{"compound": "Mo3VTa4", "space_group": "Pmmm", "method": "r²SCAN", "mean atomic volume [Å³ per atom]": 16.6}
{"compound": "ScCuBaS3", "space_group": "Cmcm", "method": "r²SCAN", "mean atomic volume [Å³ per atom]": 21.4}
{"compound": "Pt2NiCo", "space_group": "Pmmm", "method": "r²SCAN", "mean atomic volume [Å³ per atom]": 13.2}
{"compound": "NiLaCN", "space_group": "P4/nmm", "method": "r²SCAN", "mean atomic volume [Å³ per atom]": 12.5}
{"compound": "AgLaPb2S4", "space_group": "Cmcm", "method": "r²SCAN+rVV10", "mean atomic volume [Å³ per atom]": 24.8}
{"compound": "Al8Cu4U", "space_group": "I4/mmm", "method": "r²SCAN", "mean atomic volume [Å³ per atom]": 15.1}
{"compound": "Sn2CuPtLa", "space_group": "P4/nmm", "method": "r²SCAN", "mean atomic volume [Å³ per atom]": 22.2}
{"compound": "Cr2HgBaO8", "space_group": "R-3", "method": "r²SCAN", "mean atomic volume [Å³ per atom]": 14.4}
{"compound": "YSrSi3", "space_group": "Cmcm", "method": "r²SCAN", "mean atomic volume [Å³ per atom]": 22.3}
{"compound": "IrRuHf2", "space_group": "P4/mmm", "method": "r²SCAN", "mean atomic volume [Å³ per atom]": 17.1}
{"compound": "BiAu8Sr2", "space_group": "C2/m", "method": "r²SCAN", "mean atomic volume [Å³ per atom]": 22.4}
{"compound": "Ba2Pt4Ga3Sn", "space_group": "P-4m2", "method": "r²SCAN", "mean atomic volume [Å³ per atom]": 21.8}
{"compound": "Zr4PN3", "space_group": "P63/mmc", "method": "r²SCAN", "mean atomic volume [Å³ per atom]": 13.6}
{"compound": "In4Cu2Sc3", "space_group": "C2/m", "method": "r²SCAN", "mean atomic volume [Å³ per atom]": 20.0}
{"compound": "Ga8Ir3Ho3", "space_group": "Immm", "method": "r²SCAN", "mean atomic volume [Å³ per atom]": 17.7}
{"compound": "CaSe2", "space_group": "I4/mcm", "method": "r²SCAN", "mean atomic volume [Å³ per atom]": 24.6}